Compound, Symmetry, Functional, log-log slope of magnetic moment versus volume, Modulus of hydrostatic compression [GPa]
orthorhombic Bi2MnRhO8, Cmmm, DFT (r2SCAN), 0.48, 179
monoclinic Fe6Ni2Pt, C2/m, DFT (r2SCAN), 0.46, 191
Co5Ga, C2/m, DFT (r2SCAN), 0.60, 185
cubic MnAuZn2, Fm-3m, DFT (r2SCAN), 0.36, 120
Sr2La2MgRu3O12, P1, DFT (r2SCAN), 0.07, 168
tetragonal CrPd9Sb2, P4/mmm, DFT (r2SCAN), 0.50, 162
ZrCrP, P4/nmm, DFT (r2SCAN), 1.80, 141
monoclinic Sr2PtScO6, C2/m, DFT (r2SCAN), 0.15, 164
monoclinic Y8CuGa2, C2/m, DFT (r2SCAN), 4.52, 50.3
europium-intercalated graphite (EuC6), -, DFT (r2SCAN), 0.27, 110
Sr2NiTeO6, Fm-3m, r2SCAN+U, 0.03, 146
monoclinic SrY(BO3)2, C2/c, DFT (r2SCAN), 0.14, 68.7